Computed values

[LDA] NiPdSeTe (11-20) [P3m1], 7.9 Å film: E_vac − EF = 5.05 eV
[PBE] CHfN2Ti2 [P3m1], neutral V(Hf) defect, 24-atom cell: average nearest-neighbor outward relaxation at the defect site = 0.074 Å, maximum displacement of a host atom from its unrelaxed position = 0.111 Å
[PBE] AgCdLi2 (110) [F-43m], 6.9 Å film: E_vac − EF = 3.66 eV
[PBE] CN2Nb2Ti [P-3m1], Mn(Ti) defect, 1 in 4: DOS within ~0.4 eV of EF = 0.415 states/eV per atom, spin polarization around the Fermi energy = -0.67 %, total spin moment ms of the cell = 4.072 μB, highest spin magnetic moment among all atomic sites = 3.816 μB
[MACE-MPA-0 (machine-learned potential)] CSi3 (11-20) [P3m1], 5.1 Å film: surface energy per unit area = 1.11 J m-2
[MACE-MPA-0 (machine-learned potential)] BaBiSb5Sr [P4/mmm]: bulk modulus K = 44 GPa
[PBE] AlAsGaIn2Sb3 [Pm] (remark: doubtful: it includes the strain energy of another functional's geometry): mixing enthalpy with respect to R3m In2GaAlAs4 and R3m In2GaAlSb4 = 17.64 meV/atom
[PET-OMat-S (machine-learned potential)] MgO6Si2Zn [R3], Bi(Mg) defect, 1 in 4: substitution energy E_sub = 6.90 eV
[PBEsol] Ba2O6PbZr [Fm-3m]: bulk modulus K = 142 GPa
[rev-vdW-DF2] GeSSeSn [Pmc21], 2D sheet, 2 layers: electron band mass = 0.48 mₑ
[AM05] SiGe [Pmma], neutral Cu interstitial, 32-atom cell, Si-rich (remark: doubtful: it includes the strain energy of another functional's geometry): formation energy = 1.80 eV
[PET-OMAD-S (machine-learned potential)] Al3As2Ga3N4 [Cm]: bulk modulus K = 134 GPa
[PBE] NbWB2 [Amm2], (010) surface, 9.6 Å film: calculated E_gap = 0.00 eV
[PET-OMat-S (machine-learned potential)] SnSi4C3Ge2 [P3m1]: Hill shear modulus = 56.49 GPa, Young's modulus (Voigt–Reuss–Hill average) = 144.6 GPa, single-crystal elastic constant C11 = 170.8 GPa, single-crystal elastic constant C12 = 61.22 GPa, single-crystal elastic constant C13 = 72.60 GPa, single-crystal elastic constant C33 = 246.8 GPa
[LDA] GaHSiSr [P3m1]: calculated E_gap = 0.26 eV
[PBE] tetragonal As2BaFe2 (100), 7.9 Å film (remark: doubtful): DOS within ~0.2 eV of EF = 1.017 states/eV per atom